Simulation summary

Calculations on a pair made of a Zn atom occupying an Al lattice site and a Ca atom occupying an Al lattice site in wurtzite AlN (P6<sub>3</sub>mc) (charge -1, spin 1/2, about Cs symmetry, nucleus: N with 4 Al at 1.86 to 1.91 Å, 2.79 Å from the atom with the most spin, mean of 2 alike) with DD-PBE0 on HSE06 geometries yield an isotropic part of the nitrogen-14 hyperfine tensor of 3.29 MHz, a nitrogen-14 anisotropic hyperfine parameter (A∥ − a)/2 of 2.39 MHz and a Voronoi atomic spin population ρ of 0.040 electrons.